DFT results

Crystal & Symmetry & Case & Functional & Remark & Result \\
\hline
Mg$_2$ZnO$_3$ & C2/m, monoclinic & - & MACE-MPA-0 (machine-learned potential) & - & V/N 10 Å3/atom \\
TaVPt$_2$ & P4/mmm, tetragonal & - & DFT-LDA & - & electronic density of states near the Fermi level (within about 0.4 eV) 0.771 states/eV per atom \\
In$_2$AlNAs$_2$ & Cm, monoclinic & - & PET-OMAD-S (machine-learned potential) & - & elastic Debye temperature θ$_D$ 304.0 K \\
Zr$_2$TaAuN & P4/mmm, tetragonal & - & MACE-MPA-0 (machine-learned potential) & - & bulk modulus B 182 GPa \\
Ba$_2$Zn$_3$Sn & Pmm2, orthorhombic & - & PET-OMat-S (machine-learned potential) & - & lowest zone-center optical phonon frequency (negative if imaginary) 49.41 cm⁻¹ \\
Mg$_2$BeS$_3$ & Cc, monoclinic & - & GGA-PBEsol & - & static k value 7 \\
Ti2PdRhZn2In2 & P-4m2 & - & r2SCAN meta-GGA & - & electronic density of states near the Fermi level (within about 0.2 eV) 0.304 states/eV per atom \\
K$_4$Cu$_4$Se$_3$S & Imm2, orthorhombic & - & PET-MAD-S 1.6 (machine-learned potential) & - & formation energy -0.8 eV/atom \\
BaSrScNbO$_6$ & Cm, monoclinic & - & HSE06 hybrid DFT & - & calculated E$_g$ (direct) 4.409 eV \\
C15 LaNi$_2$ & - & - & PBEsol+SOC & - & electronic density of states near the Fermi level (within about 0.2 eV) 0.595 states/eV per atom \\
zinc hexafluorotitanate & Fm$\bar{3}$m, cubic & -3% biaxial strain in the (001) plane & MS-PBEl & - & energy difference ΔE with respect to the unstrained lattice 20.66 meV/atom; mean in-plane stress σ$_∥$ (positive = tensile) -7.894 GPa \\
PdCl4 & I41md & - & PET-MAD-S 1.6 (machine-learned potential) & - & formation energy -0.4 eV/atom \\
Ir6Zn3Al2Ga & Immm & - & GGA-PBEsol & - & formation energy -0.5 eV/atom \\
Ti$_2$SnS$_3$Se$_3$ & P3m1, trigonal & - & rVV10 & - & c$_{33}$ 39.25 GPa; c$_{44}$ 10.54 GPa; Voigt-Reuss-Hill Poisson ratio ν$_{VRH}$ 0.258 \\
Mg$_2$AlNbO$_6$ & R3, rhombohedral & - & r2SCAN meta-GGA & without LO-TO splitting & highest optical phonon frequency at Γ 802 cm⁻¹ \\
In$_6$N$_2$P$_2$SbAs & P1, triclinic & - & GGA-PBEsol & - & formation energy 0.0 eV/atom \\